Calculated properties

Crystal & Symmetry & Case & Method & Remark & Result \\
\hline
(110)-oriented silicon in which every top surface atom carries one H atom & - & etch step (*Si)(*SiH)2SiH + F2(g) → (*Si)(*SiH)2SiF + HF(g) (F2 replacing H), 1.25 nm² cell & rev-vdW-DF2//r²SCAN+rVV10 & not checked against measurements; the molecule's second half may instead land elsewhere or escape & reaction energy from separated reactants to adsorbed products -6.51 eV; E_des of the gaseous product 0.11 eV \\
m-zirconium oxide & - & Al at the Zr position paired with La at the Zr position, charge -1, spin 1/2, about C1 symmetry, nucleus: Zr with 7 O at 2.03 to 2.36 Å, 2.15 Å from the atom with the most spin & DFT-HSE06 & this charge is never the stable one & C_Q(⁹¹Zr) -39.4 MHz; EFG asymmetry parameter η 0.53; Voronoi atomic spin population ρ -0.019 electrons; net s-electron spin within the atom's projector augmented-wave sphere -0.003 electrons; N_p↑ − N_p↓ in the atom's PAW sphere -0.001 electrons; N_d↑ − N_d↓ in the atom's PAW sphere -0.015 electrons \\
subsurface interstitial O under the Ti(0001) surface & - & 1.9 O atoms/nm², most stable site 2.15 to 4.3 Å deep & BEEF-vdW on rescaled rev-vdW-DF2 geometries & the same calculation in rev-vdW-DF2 missed its lab check on pure metals; magnetic, but relaxed without spin & absorption energy (O referenced to gas-phase H2O − H2, negative = exothermic) -3.24 eV; E − E(O on surface) 0.32 eV \\
(V_O + F) complex near the SiO2/Si0.25Ge0.75(001) interface, Si0.25Ge0.75 relaxed & - & 0.0 Å into the amorphous SiO2 from interface 1 & DFT-HSE06 & one site in one model; not checked against measurements & binding energy relative to an isolated F atom (positive if bound) with the Fermi level at the valence band maximum of Si0.25Ge0.75 4.13 eV \\
Ge4Se3S & P-1 & Sn on Se's site, an ordered alloy, on the 2i site with 3 Ge neighbours at a mean 2.57 Å & r²SCAN+rVV10 & - & closest tin–germanium distance, charge state -1 2.68 Å; magnitude of the Sn displacement from its lattice site for defect charge -1 0.14 Å; closest tin–germanium distance, charge state -2 2.68 Å; magnitude of the Sn displacement from its lattice site for defect charge -2 0.11 Å \\
amorphous In-Zn mixed oxide with a molar In-to-Zn ratio of 5:1 & - & In atom (bonded to 6 O at 2.11 to 2.45 Å), defect-free, quenched sample 4 & LAK on r²SCAN geometries & such values missed their lab check, which had only other elements; a learned potential made the glass & indium-115 quadrupolar coupling C_Q 151 MHz \\
cubic diamond (carbon) & - & substitutional Be impurity paired with a substitutional Ge impurity, charge -1, spin 1/2, about C3v symmetry, nucleus: C with 4 C at 1.52 to 1.56 Å, 2.67 Å from the atom with the most spin, mean of 3 alike & PBEsol on HSE06 geometries & - & isotropic ¹³C hyperfine coupling constant 8.39 MHz; anisotropic ¹³C HFC A_aniso (A∥ = A_iso + 2A_aniso) 1.80 MHz; Voronoi atomic spin population ρ 0.014 electrons \\
low-density a-InGaZnO4 model with ρ = 5.24 g·cm⁻³ & - & O atom (neighbours Ga at 1.86 Å (which has 3 O), Zn at 1.99 Å (4 O), In at 2.09 Å (5 O); 2.78 Å from the defect) at an O vacancy (charge 0; the missing O was bonded to 2 Ga and 1 Zn; nearest metals Ga at 1.3 Å, Ga at 1.5 Å, Zn at 3.1 Å, Ga at 3.9 Å and In at 3.9 Å) & HSE06 ΔSCF on r²SCAN geometries & not checked against measurements; a learned potential made the glass & E_B(O 1s) − ⟨E_B(O 1s, defect-free film)⟩ -0.51 eV \\
gaseous nacnac & - & name: the neutral radical of the N,N'-dimethyl-2,4-pentanediiminato ligand & G0W0@ωB97X-D3(BJ)//ωB97X-D3(BJ) & not checked against measurements & electron binding energy of occupied level 7, numbered downward from the highest with degenerate levels taken together 11.1 eV; electron binding energy of occupied level 8, numbered downward from the highest with degenerate levels taken together 11.8 eV; electron binding energy of occupied level 9, numbered downward from the highest with degenerate levels taken together 12.8 eV; electron binding energy of occupied level 10, numbered downward from the highest with degenerate levels taken together 13.1 eV; electron binding energy of occupied level 11, numbered downward from the highest with degenerate levels taken together 13.6 eV; electron binding energy of occupied level 12, numbered downward from the highest with degenerate levels taken together 14.1 eV \\
hydroxylated α-cristobalite SiO2(101) (single silanols, 4.9 OH/nm²) & - & reaction O-H* + Ge(OMe)4 → O-Ge(OMe)3* + MeOH (first ligand exchange), 1.63 nm² cell & HSE06-D3(BJ)//r²SCAN+rVV10 with a ωB97M-V cluster correction & not checked against measurements & reactant adsorption energy (negative if bound) -1.19 eV; E(separated products) − E(separated reactants) -0.84 eV; reaction energy from isolated reactants to adsorbed products (before desorption) -1.41 eV; energy of desorption of the volatile reaction product 0.57 eV \\
Ni(CH2CHCH2)_ads → Ni(CH2CHCH)_ads + H_ads on aluminum-terminated NiAl(100) & - & - & harmonic transition-state theory on r²SCAN+rVV10//rev-vdW-DF2 & the same calculation in rev-vdW-DF2 missed its lab check on barriers & log10(k_1/s⁻¹), forward step, T = 200 °C 5.0; log10(k_1/s⁻¹), forward step, T = 300 °C 6.4; log10(k_1/s⁻¹), forward step, T = 400 °C 7.4; 300 °C reverse rate constant per site at unit coverages, log10(k/s⁻¹) 5.2 \\
fluorinated In2O3(111) surface of the bixbyite phase at a F coverage of 3.4 nm⁻² & - & top In atom (originally bonded to 3 O and 3 F) carrying 1 THF, 1.78 nm² cell & r²SCAN+rVV10 & a state may be metastable & In Bader charge 2.03 e; total Bader charge of the ligands 0.09 e; outward shift of the In atom 0.25 Å; shortest surface bond of the In atom 2.14 Å; residual coordination number of the In atom to the surface 6 \\
InSb (F-43m) at a substitutional B doping level of 4.5×10²⁰ cm⁻³ (In-site dopant fraction x = 3.12%) & - & periodic array of neutral dopants, at the undoped r2SCAN+rVV10 lattice & DFT-r2SCAN & not checked against measurements & mean stress-free linear lattice strain -0.607 %; fractional lattice constant change divided by dopant number density -13.45 Å^3; calculated band gap change due to dopant-induced lattice strain alone 0.111 eV \\
calcium fluoride (CaF2) & Fm-3m & La at the Ca position, net spin 0 μB at charge -1 and 1 μB at charge -2 & DFT-HSE06 & a lower electronic state was found; such values missed their lab check & emission FWHM at 0 K for hole capture in charge state -2 0.56 eV \\
bare, unpassivated (10-10) AlN & - & N atom (in C4H12N2Sn; bonded to 2 C and Sn) of reacted Sn(NMe2)4 (split into C4H12N2Sn (on Al and N), C2H6N (on Al and N) and C2H6N (on Al)), coverage 0.59 per nm² & HSE06 ΔSCF on r²SCAN+rVV10 geometries & not checked against measurements; other products may be lower & shift in N 1s binding energy from that of N bonded to 2 C and Sn in tetrakis(dimethylamido)tin(IV) vapour -1.43 eV \\
non-crystalline As2Se3 & - & reaction As-Se + NH3 → As-NH2 + H-Se of one molecule with one As-Se bond, at one 2.41 Å bond picked as typical, with the attacked As bonded to 3 Se, and the leaving Se to 2 As at an angle of 94° to the bond, at the transition state & r²SCAN+rVV10 & a learned potential made the glass; a higher saddle may lie on the way & QTAIM charge of the attacked As center 0.85 e; QTAIM charge of the leaving Se atom -0.18 e; Bader charge on the N atom of the molecule -1.28 e; QTAIM charge of the transferred H atom 0.05 e \\